First-principles data

## the reaction MoO2Cl2* + H* → MoO2Cl* + HCl* on Mo(321) precovered with 10.8 H per nm², 1.11 nm² cell
harmonic transition-state theory on optB88-vdW//rev-vdW-DF2 results
remark: the same calculation in rev-vdW-DF2 missed its lab check on clean surfaces' barriers; a pose with a barely broken bond is lower; an adsorbed state may be short-lived; it may split as it lands; the layer rearranges into a higher form than its reference, and a lower one may exist; only an estimate, as no saddle converged; may be too fast, as any rise to the separated fragments isn't counted
log10 of the forward rate constant in s⁻¹ (200 °C, per site at unit coverages): -6.7
log10 of the forward rate constant in s⁻¹ (300 °C, per site at unit coverages): -3.0
log10 of the forward rate constant in s⁻¹ (400 °C, per site at unit coverages): -0.4

## the reaction Ta(NH2)I* → TaI* + NH2* on N-terminated ε-TaN(10-11)
harmonic transition-state theory on RPBE//rev-vdW-DF2 results
log10 of the forward rate constant in s⁻¹ (200 °C): 5.8
log10 of the forward rate constant in s⁻¹ (300 °C): 7.1
log10 of the forward rate constant in s⁻¹ (400 °C): 7.9
log10 of the backward rate constant in s⁻¹ (300 °C, per site at unit coverages): 6.7

## reaction of adsorbed H2O with adsorbed Br to give adsorbed HBr and OH on the Si-terminated hexagonal MoSi2(10-11) surface
harmonic transition-state theory on rev-vdW-DF2 results
remark: this method missed its lab check on barriers; the surface itself rearranges
log10 of the forward rate constant in s⁻¹ (200 °C, per site at unit coverages): 7.7
log10 of the forward rate constant in s⁻¹ (300 °C, per site at unit coverages): 8.5
log10 of the forward rate constant in s⁻¹ (400 °C, per site at unit coverages): 9.0

## step c-[C(CH2CH3)(SiI2)CHCHCHCH](ad) → c-[C(CH2CH3)(SiI)CHCHCHCH](ad) + I(ad) on the Si-terminated (011) facet of IrSi (b < a < c)
harmonic transition-state theory on r2SCAN+rVV10//rev-vdW-DF2 results
remark: the same calculation in rev-vdW-DF2 missed its lab check on barriers
log10 of the forward rate constant in s⁻¹ (200 °C): 10.4
log10 of the forward rate constant in s⁻¹ (300 °C): 10.8
log10 of the forward rate constant in s⁻¹ (400 °C): 11.0
log10 of the backward rate constant in s⁻¹ (300 °C, per site at unit coverages): 9.7

## CH3C(CH3)CH3* dissociation to CH3C(CH2)CH3* + H* at the (10-11) surface of ruthenium
harmonic transition-state theory on optB88-vdW//rev-vdW-DF2 results
remark: the same calculation in rev-vdW-DF2 missed its lab check on barriers
log10 of the forward rate constant in s⁻¹ (200 °C): 12.6
log10 of the forward rate constant in s⁻¹ (300 °C): 12.7
log10 of the forward rate constant in s⁻¹ (400 °C): 12.7
log10 of the backward rate constant in s⁻¹ (300 °C, per site at unit coverages): 5.6

## CCF2* dissociation to CCF* + F* at the (111) surface of iridium
harmonic transition-state theory on RPBE//rev-vdW-DF2 results
log10 of the forward rate constant in s⁻¹ (200 °C): 2.5
log10 of the forward rate constant in s⁻¹ (300 °C): 4.3
log10 of the forward rate constant in s⁻¹ (400 °C): 5.6
log10 of the backward rate constant in s⁻¹ (300 °C, per site at unit coverages): 9.6

## the reaction CHCHCHCHCHCH* + O* → CHCHCHCHCHC* + OH* on Rh(111)
harmonic transition-state theory on r2SCAN+rVV10//rev-vdW-DF2 results
remark: the same calculation in rev-vdW-DF2 missed its lab check on barriers; the slab's lower magnetic state isn't used
log10 of the forward rate constant in s⁻¹ (200 °C, per site at unit coverages): -0.5
log10 of the forward rate constant in s⁻¹ (300 °C, per site at unit coverages): 2.0
log10 of the forward rate constant in s⁻¹ (400 °C, per site at unit coverages): 3.7
log10 of the backward rate constant in s⁻¹ (300 °C, per site at unit coverages): 1.1

## step in which adsorbed Al(C2H5)2 and adsorbed RhCl(CO)2 react to give adsorbed Al(C2H5)2Cl and adsorbed Rh(CO)2 on Al/Rh-terminated RhAl(110)
harmonic transition-state theory on optB88-vdW//rev-vdW-DF2 results
remark: the same calculation in rev-vdW-DF2 missed its lab check on barriers
log10 of the forward rate constant in s⁻¹ (200 °C, per site at unit coverages): 13.0
log10 of the forward rate constant in s⁻¹ (300 °C, per site at unit coverages): 13.1
log10 of the forward rate constant in s⁻¹ (400 °C, per site at unit coverages): 13.1
log10 of the backward rate constant in s⁻¹ (300 °C, per site at unit coverages): 5.6

## the reaction Ti(CH2)* → Ti* + CH2* on N/Ti-terminated TiN(100)
harmonic transition-state theory on RPBE//rev-vdW-DF2 results
log10 of the forward rate constant in s⁻¹ (200 °C): -10.8
log10 of the forward rate constant in s⁻¹ (300 °C): -6.9
log10 of the forward rate constant in s⁻¹ (400 °C): -4.2
log10 of the backward rate constant in s⁻¹ (300 °C, per site at unit coverages): 10.8

## *Ru(C2H5)Cl(CO)3 → *Ru(C2H4)Cl(CO)3 + *H on RuAl(100) (Al-terminated)
harmonic transition-state theory on RPBE//rev-vdW-DF2 results
log10 of the forward rate constant in s⁻¹ (200 °C): -4.9
log10 of the forward rate constant in s⁻¹ (300 °C): -1.9
log10 of the forward rate constant in s⁻¹ (400 °C): 0.3
log10 of the backward rate constant in s⁻¹ (300 °C, per site at unit coverages): 3.1

## the reaction AlCpI* → AlI* + (Cp)* on Al/Ni-terminated NiAl(110)
harmonic transition-state theory on RPBE//rev-vdW-DF2 results
remark: the saddle has no imaginary mode on a rigid slab
log10 of the forward rate constant in s⁻¹ (200 °C): 1.6
log10 of the forward rate constant in s⁻¹ (300 °C): 3.3
log10 of the forward rate constant in s⁻¹ (400 °C): 4.5
log10 of the backward rate constant in s⁻¹ (300 °C, per site at unit coverages): 8.0

## Al(C2H5)I_ad → Al(C2H5)_ad + I_ad on Al-terminated γ-TiAl (110)
harmonic transition-state theory on optB88-vdW//rev-vdW-DF2 results
remark: the same calculation in rev-vdW-DF2 missed its lab check on barriers
log10 of the forward rate constant in s⁻¹ (200 °C): 12.0
log10 of the forward rate constant in s⁻¹ (300 °C): 12.1
log10 of the forward rate constant in s⁻¹ (400 °C): 12.1
log10 of the backward rate constant in s⁻¹ (300 °C, per site at unit coverages): 12.1

## reaction Ni(dmap)* + H* → Ni* + Hdmap* on Ni/Si-terminated NiSi(111), Hdmap: 1-dimethylamino-2-propanol, dmap: 1-dimethylamino-2-propoxide
harmonic transition-state theory on RPBE//rev-vdW-DF2 results
remark: the saddle is only one stage's, and another may be higher; a much lower path may exist; DFT didn't follow the whole path
log10 of the forward rate constant in s⁻¹ (200 °C, per site at unit coverages): -12.2
log10 of the forward rate constant in s⁻¹ (300 °C, per site at unit coverages): -7.7
log10 of the forward rate constant in s⁻¹ (400 °C, per site at unit coverages): -4.5
log10 of the backward rate constant in s⁻¹ (300 °C, per site at unit coverages): 6.7

## elementary step cyclo[C(CH2CH3)(SiI3)CHCHCHCH]_ads → cyclo[C(CH2CH3)(SiI2)CHCHCHCH]_ads + I_ads at the Si-terminated NiSi2(111) surface
harmonic transition-state theory on rev-vdW-DF2 results
remark: this method missed its lab check on barriers; the barrier may be too low, as DFT didn't follow the whole path
log10 of the forward rate constant in s⁻¹ (200 °C): 4.8
log10 of the forward rate constant in s⁻¹ (300 °C): 6.2
log10 of the forward rate constant in s⁻¹ (400 °C): 7.2
log10 of the backward rate constant in s⁻¹ (300 °C, per site at unit coverages): -4.0
log10 of the reaction probability per collision from the gas (300 °C): -4.6

## formation of HfN* and H* from adsorbed Hf(NH) on (100)-oriented HfN with Hf/N surface termination
harmonic transition-state theory on RPBE//rev-vdW-DF2 results
remark: the program warned about an electronic state; the barrier may be too low, as DFT didn't follow the whole path
log10 of the forward rate constant in s⁻¹ (200 °C): 3.4
log10 of the forward rate constant in s⁻¹ (300 °C): 4.9
log10 of the forward rate constant in s⁻¹ (400 °C): 6.0
log10 of the backward rate constant in s⁻¹ (300 °C, per site at unit coverages): 3.7

## AlH3I* + Cu* → AlH2I* + CuH* on Al-terminated θ-CuAl2(001)
harmonic transition-state theory on r2SCAN+rVV10//rev-vdW-DF2 results
remark: the same calculation in rev-vdW-DF2 missed its lab check on barriers; the surface itself rearranges
log10 of the forward rate constant in s⁻¹ (200 °C, per site at unit coverages): 8.8
log10 of the forward rate constant in s⁻¹ (300 °C, per site at unit coverages): 9.6
log10 of the forward rate constant in s⁻¹ (400 °C, per site at unit coverages): 10.2

## reaction COH(a) → CO(a) + H(a) on PtSi(011), Si termination, b < a < c axis convention
harmonic transition-state theory on optB88-vdW//rev-vdW-DF2 results
remark: the same calculation in rev-vdW-DF2 missed its lab check on barriers; the surface itself rearranges
log10 of the forward rate constant in s⁻¹ (200 °C): 8.5
log10 of the forward rate constant in s⁻¹ (300 °C): 9.2
log10 of the forward rate constant in s⁻¹ (400 °C): 9.8
log10 of the backward rate constant in s⁻¹ (300 °C, per site at unit coverages): -2.7

## SiCl3F(a) → SiCl3(a) + F(a) on CoSi(100)-Co/Si
harmonic transition-state theory on rev-vdW-DF2 results
remark: this method missed its lab check on barriers; DFT didn't follow the whole path
log10 of the forward rate constant in s⁻¹ (200 °C): 8.8
log10 of the forward rate constant in s⁻¹ (300 °C): 9.5
log10 of the forward rate constant in s⁻¹ (400 °C): 9.9
log10 of the backward rate constant in s⁻¹ (300 °C, per site at unit coverages): 2.7
log10 of the reaction probability per collision from the gas (300 °C): -2.2

## the reaction SiCl3N(CH3)2* → N(CH3)2* + SiCl3* on Si/Ti-terminated C54-TiSi2(131) (axes a < b < c)
harmonic transition-state theory on r2SCAN+rVV10//rev-vdW-DF2 results
remark: the same calculation in rev-vdW-DF2 missed its lab check on barriers; only an estimate, as no saddle converged; further bonds break past the saddle
log10 of the forward rate constant in s⁻¹ (200 °C): 2.0
log10 of the forward rate constant in s⁻¹ (300 °C): 4.0
log10 of the forward rate constant in s⁻¹ (400 °C): 5.4
log10 of the backward rate constant in s⁻¹ (300 °C, per site at unit coverages): -9.6
log10 of the reaction probability per collision from the gas (300 °C): -3.9

## the reaction cyclo[CH2CH2CH2CH2CH2CH2]* → cyclo[CH2CH2CH2CH2CH2CH]* + H* on Si-terminated Mo3Si(110)
harmonic transition-state theory on RPBE//rev-vdW-DF2 results
remark: the barrier may be too low, as DFT didn't follow the whole path; the reactant is unbound in this method, so this means little
log10 of the forward rate constant in s⁻¹ (200 °C): -3.4
log10 of the forward rate constant in s⁻¹ (300 °C): -0.7
log10 of the forward rate constant in s⁻¹ (400 °C): 1.2

## decomposition of surface-bound CH2C(O)CHCC to surface-bound CCCHCO and CH2 on silicon-terminated CoSi2(111)
harmonic transition-state theory on r2SCAN+rVV10//rev-vdW-DF2 results
remark: the same calculation in rev-vdW-DF2 missed its lab check on barriers
log10 of the forward rate constant in s⁻¹ (200 °C): -0.3
log10 of the forward rate constant in s⁻¹ (300 °C): 2.1
log10 of the forward rate constant in s⁻¹ (400 °C): 3.8
log10 of the backward rate constant in s⁻¹ (300 °C, per site at unit coverages): 7.7

## dissociation of Al(N(CH3)2)3I* into Al(N(CH3)2)2I* and N(CH3)2* on Al-terminated Al3Ta(110)
harmonic transition-state theory on RPBE//rev-vdW-DF2 results
remark: the barrier may be too low, as DFT didn't follow the whole path
log10 of the forward rate constant in s⁻¹ (200 °C): 10.3
log10 of the forward rate constant in s⁻¹ (300 °C): 10.7
log10 of the forward rate constant in s⁻¹ (400 °C): 11.0
log10 of the backward rate constant in s⁻¹ (300 °C, per site at unit coverages): -1.3

## dissociation of adsorbed Mo(NH2)I4 into adsorbed Mo(NH)I4 and H on Mo/N-terminated β-Mo2N(001)
harmonic transition-state theory on rev-vdW-DF2 results
remark: this method missed its lab check on barriers
log10 of the forward rate constant in s⁻¹ (200 °C): 2.7
log10 of the forward rate constant in s⁻¹ (300 °C): 4.6
log10 of the forward rate constant in s⁻¹ (400 °C): 6.0

## reaction C2H5* → CH3CH* + H* on Si-terminated ZrSi2(021) (axes c < a < b)
harmonic transition-state theory on r2SCAN+rVV10//rev-vdW-DF2 results
remark: the same calculation in rev-vdW-DF2 missed its lab check on barriers
log10 of the forward rate constant in s⁻¹ (200 °C): 2.2
log10 of the forward rate constant in s⁻¹ (300 °C): 4.1
log10 of the forward rate constant in s⁻¹ (400 °C): 5.4
log10 of the backward rate constant in s⁻¹ (300 °C, per site at unit coverages): 6.0

## the reaction CHNH2* → CHNH* + H* on Sc/Si-terminated ScSi(010) (axes c < a < b)
harmonic transition-state theory on r2SCAN+rVV10//rev-vdW-DF2 results
remark: the same calculation in rev-vdW-DF2 missed its lab check on barriers
log10 of the forward rate constant in s⁻¹ (200 °C): 6.4
log10 of the forward rate constant in s⁻¹ (300 °C): 7.7
log10 of the forward rate constant in s⁻¹ (400 °C): 8.6
log10 of the backward rate constant in s⁻¹ (300 °C, per site at unit coverages): -0.9

## CH3(a) → CH2(a) + H(a) on Al3Sc(111)-Al/Sc
harmonic transition-state theory on rev-vdW-DF2 results
remark: this method missed its lab check on barriers
log10 of the forward rate constant in s⁻¹ (200 °C): 3.8
log10 of the forward rate constant in s⁻¹ (300 °C): 5.4
log10 of the forward rate constant in s⁻¹ (400 °C): 6.5
log10 of the backward rate constant in s⁻¹ (300 °C, per site at unit coverages): 2.1

## the reaction SiH2SiH2* → 2 SiH2* on Ru/Si-terminated CsCl-type RuSi(110)
harmonic transition-state theory on rev-vdW-DF2 results
remark: this method missed its lab check on barriers; a bond is so stretched that an adsorbate may be little more than its pieces
log10 of the forward rate constant in s⁻¹ (200 °C): 5.4
log10 of the forward rate constant in s⁻¹ (300 °C): 6.6
log10 of the forward rate constant in s⁻¹ (400 °C): 7.5

## the reaction Co(CH3C(O)CHC(CH2)O)(acac)* → Co(acac)* + CH3C(O)CHC(CH2)O* on Al/Co-terminated CoAl(110), acac: acetylacetonate
harmonic transition-state theory on rev-vdW-DF2 results
remark: this method missed its lab check on barriers; the program warned about an electronic state; the barrier may be far too high, as the path may not begin at the reactant's lowest pose; DFT didn't follow the whole path
log10 of the forward rate constant in s⁻¹ (200 °C): 6.3
log10 of the forward rate constant in s⁻¹ (300 °C): 7.6
log10 of the forward rate constant in s⁻¹ (400 °C): 8.4
log10 of the backward rate constant in s⁻¹ (300 °C, per site at unit coverages): 3.5

## the reaction AlFI* → AlI* + F* on Al-terminated Al3Ti(110)
harmonic transition-state theory on r2SCAN+rVV10//rev-vdW-DF2 results
remark: the same calculation in rev-vdW-DF2 missed its lab check on barriers
log10 of the forward rate constant in s⁻¹ (200 °C): 6.0
log10 of the forward rate constant in s⁻¹ (300 °C): 7.2
log10 of the forward rate constant in s⁻¹ (400 °C): 8.1
log10 of the backward rate constant in s⁻¹ (300 °C, per site at unit coverages): 11.3

## the reaction SiI3N(CH3)2* → N(CH3)2* + SiI3* on Si-terminated NbSi2(10-12)
harmonic transition-state theory on rev-vdW-DF2 results
remark: this method missed its lab check on barriers; only an estimate, as no saddle converged; further bonds break past the saddle
log10 of the forward rate constant in s⁻¹ (200 °C): 12.0
log10 of the forward rate constant in s⁻¹ (300 °C): 12.2
log10 of the forward rate constant in s⁻¹ (400 °C): 12.3
log10 of the backward rate constant in s⁻¹ (300 °C, per site at unit coverages): 0.6
log10 of the reaction probability per collision from the gas (300 °C): 0.0

## SiH3OC(CH3)(CHC(CH3)(O))* → acac* + SiH3* on the Si-terminated (011) surface of MnP-type RhSi (b < a < c), acac: acetylacetonate
harmonic transition-state theory on optB88-vdW//rev-vdW-DF2 results
remark: the same calculation in rev-vdW-DF2 missed its lab check on barriers; a lower, chelated state may have been missed; DFT didn't follow the whole path
log10 of the forward rate constant in s⁻¹ (200 °C): 4.1
log10 of the forward rate constant in s⁻¹ (300 °C): 5.8
log10 of the forward rate constant in s⁻¹ (400 °C): 6.9

## decomposition of surface-bound SiH3SiH to surface-bound SiH3 and SiH on silicon-terminated TaSi2(10-12)
harmonic transition-state theory on optB88-vdW//rev-vdW-DF2 results
remark: the same calculation in rev-vdW-DF2 missed its lab check on barriers
log10 of the forward rate constant in s⁻¹ (200 °C): 8.6
log10 of the forward rate constant in s⁻¹ (300 °C): 9.4
log10 of the forward rate constant in s⁻¹ (400 °C): 9.9
log10 of the backward rate constant in s⁻¹ (300 °C, per site at unit coverages): 5.9